DFT results

compound, symmetry, case, method, remark, result
ordered Cd0.8Hg0.2Se, No. 8, -, MACE-MPA-0+D3(BJ) (machine-learned potential), without LO-TO splitting, highest phonon wavenumber at q = 0 (without LO–TO splitting) 178 1/cm
YScN2, No. 123, uniaxially strained by -3% along [100], GGA-PBE, -, cell volume per atom 13.0 Å3/atom
Te2SO9, No. 65, 16 GPa, GGA-PBEsol, -, density of states within about 0.4 eV of the Fermi energy 0.168 states/eV per atom
lithium metahafnate, No. 15, -, HSE06@PBE, -, calculated band gap 6.23 eV
NbV2O6, P-3m1, -, r2SCAN+D3(BJ)-ATM, "doubtful: the average over energy may be far from the value at the Fermi level itself, and can even change the other way", density of states within about 0.2 eV of the Fermi energy 0.577 states/eV per atom
ordered Sc0.8Al0.1In0.1N, No. 83, -, PET-OMat-S (machine-learned potential), -, cell volume per atom 11.4 Å3/atom
TaMoS2Se2, No. 156, -, GGA-PBE, doubtful: it includes the strain energy of another functional's geometry, heat of formation -0.84 eV atom⁻¹
ordered W0.5Mo0.5O3, No. 25, uniaxially strained by +0.75% along [001], GGA-PBEsol, -, a-axis length 3.762 Å; cell parameter along the b axis 7.479 Å; c-axis length 3.982 Å; calculated density 5.569 g cm⁻³; mean nearest-neighbour distance 1.816 Å; shortest W–neighbor distance in the first coordination shell 1.762 Å
Ge2NBr, Pmn21, on the lattice of Ge2NCl, GLLB-SC, -, calculated band gap 0.87 eV
ordered Al0.25In0.75N, No. 215, -, LAK, -, calculated E_g (direct) 1.071 eV
ordered GaTe0.25Se0.75, No. 164, [11-20]–[0001] shear strain: +2.25%, LDA, -, calculated band gap 0.46 eV
Ta2MoVC4, C2/m, -, RPBE, -, density of states within about 0.2 eV of the Fermi energy 0.383 states/eV per atom
AlGa2As3, No. 156, -, GFN1-xTB (tight binding), -, cell volume per atom 23.2 Å3/atom
InAl2P3, Pmm2, -, GFN1-xTB (tight binding), -, cell volume per atom 23.0 Å3/atom
Ti3Co3Ge2Si, No. 174, -, r²SCAN, -, a-axis length 6.057 Å; c-axis length 3.750 Å; calculated density 6.883 g cm⁻³; mean nearest-neighbour distance 2.405 Å; shortest Si–neighbor distance in the first coordination shell 2.295 Å; distance from silicon to the furthest atom in its first coordination sphere 2.569 Å
MnFeNi2, No. 25, "uniaxial strain ∥ [100]: -3.6%, transverse dimensions constant", GGA-PBEsol, doubtful, calculated band gap 0.00 eV